According to r2SCAN, a Zn atom (bonded to 4 O; 3.53 Å from the defect) at an O vacancy holding two H (charge +2; as one H on metal and a hydroxyl; the missing O was bonded to 1 In, 1 Ga and 1 Zn; nearest metals Ga at 1.8 Å, In at 2.1 Å, Zn at 2.6 Å, Ga at 3.1 Å and Zn at 3.8 Å) in underdense amorphous InGaZnO4 of density 4.75 g/cm³ (remark: not checked against measurements; a learned potential made the glass; without the cell's charged background, about 0.2 eV higher per unit of positive charge; with the core hole its sign may differ) has a Zn 1s binding energy shift in the initial-state approximation, relative to the Zn mean in the pristine film of -0.03 eV and a Zn 1s BE shift (initial state only, same atom, defective minus pristine) of -0.09 eV.